First-principles data

## BaPtSi3 (I4mm), (100) face, 8.8 Å film
SevenNet-l3i5 (machine-learned potential) results
surface formation energy: 0.6 J m⁻²

## ordered W0.5Mo0.5N (Imm2), (100) face, 4.3 Å film
GGA-PBE results
surface formation energy: 1.9 J m⁻²

## beta-Ge3N4, (0001) face, 6.2 Å film
GGA-PBEsol results
remark: doubtful: it includes the strain energy of another functional's geometry
surface formation energy: 2.1 J m⁻²

## CdGePAs (R3m), (11-20) face, 8.2 Å film
PET-OMAD-S (machine-learned potential) results
surface formation energy: 0.5 J m⁻²